Computed values

| Compound | Symmetry | System | Theory | Remark | Result |
|---|---|---|---|---|---|
| K2RhF6 (potassium hexafluororhodate(IV)) | P-3m1 | - | DFT-HSE06 | - | net magnetization 0.11 μB per atom |
| Cu4Mg2SiGeSe3S5 | Cm | - | DFT (LDA) | - | CBM effective mass 0.18 m₀ |
| La12PdAuIn4 | P-62m | - | r²SCAN+SOC | doubtful: the cell and its end members may not have kept one structure | excess enthalpy over a mechanical mixture of P-62m La6PdIn2 and P-62m La6AuIn2 -5.441 meV per atom |
| Ta6Mo5Co | Immm | - | optPBE-vdW | - | electronic density of states near the Fermi level (within about 0.4 eV) 0.647 states/eV per atom |
| SrNi2Ga2 | P4/nmm | - | DFT-PBEsol | - | frequency of the lowest Γ-point optical mode (negative values denote imaginary frequencies) 54.30 cm^-1 |
| Sn5Ge5Si2 | P3m1 | C substituting for Ge (site 1 of 5), 1 in 15 | DFT (LDA) | - | substitution energy 2.26 eV |
| Ag4Cu | P4/mmm | - | PET-MAD-S 1.6 (machine-learned potential) | - | E_form 0.05 eV/atom |
| GaAl2Sb3 | P2 | - | DFT-HSE06 | - | calculated widest band gap in the vicinity of the Fermi level 1.298 eV; calculated E_gap (HOMO-LUMO) 1.298 eV |
| ZnInSn | F-43m | - | WC | doubtful | electronic density of states near the Fermi level (within about 0.2 eV) 0.514 states/eV per atom; Fermi velocity averaged over the Fermi surface 10.99 10⁵ m/s |
| NiCu5Al4 | Cm | - | DFT (LDA) | - | electronic density of states near the Fermi level (within about 0.4 eV) 0.316 states/eV per atom |
| HgZnSeTe(010) | Pmn2_1 | slab thickness = 8.7 Å | DFT-PBEsol | - | surface energy γ 0.18 J/m² |
| Nb2CN | P3m1 | neutral H interstitial, 32-atom cell | DFT-r2SCAN | - | maximum displacement of a host atom from its unrelaxed position 0.186 Å |
| Rb2InBiI6 | R3 | I-site Br (Br_I) (site 2 of 2), substitution level 1/24 | vdW-DF-C09 | doubtful: it includes the strain energy of another functional's geometry | substitution energy -0.28 eV |
| Au2Ga2Sb | P6_3/mmc | - | HISS+SOC | - | calculated energy band gap 0.00 eV |
| MnRhAsO | P4/nmm | neutral interstitial N atom (N_i), 32-atom simulation cell | DFT-r2SCAN | - | maximum displacement of a host atom from its unrelaxed position 0.808 Å |
| Cd3HgS2Te2 | P3m1 | (11-20) surface, 6.5 Å film | DFT-PBEsol | - | valence band maximum below the vacuum level 5.55 eV |
| La2Ni2In | P4/mbm | (100) surface, 11.3 Å film | PET-MAD-S 1.6 (machine-learned potential) | - | surface energy γ 1.03 J/m² |
| TaMn(110) | Pm-3m | slab thickness = 8.6 Å | DFT-PBEsol | - | electronic density of states near the Fermi level (within about 0.2 eV) 0.873 states/eV per atom; spin polarization near the Fermi level -18.45 %; max. atomic spin moment m_s 1.017 μB |
| ScZrSe | - | (101)-oriented film, approximately 10 Å thick, indexed in the unit cell of the ordered structure | DFT-PBEsol | - | electronic density of states near the Fermi level (within about 0.2 eV) 1.010 states/eV per atom |
| Mg6Rh2Pd | P-3m1 | (0001) surface, 16.9 Å film | DFT-HSE06 | - | vacuum work function 3.15 eV |
| CsNaHgF6 | P312 | (11-20) surface, 8.9 Å film | DFT-HSE06 | - | calculated lowest direct bandgap 0.431 eV |
| CaYSeS | R3m | (11-20) surface, 9.9 Å film | DFT-r2SCAN | - | ⟨d_NN⟩ 2.746 Å; geometric slab thickness excluding atomic radii 8.246 Å; minimum interatomic distance 2.637 Å |
| Rb3KCu2P2 | Pm | neutral P monovacancy (V_P) (8-fold site), supercell size: 32 atoms, reference: pure elements | N12 | doubtful: it includes the strain energy of another functional's geometry | formation enthalpy 3.36 eV |
| 6H-SiC | P63mc | Mo substituting for Si (site 3 of 3), 1 in 24 | DFT-r2SCAN | - | net μ_spin per cell 2 μB |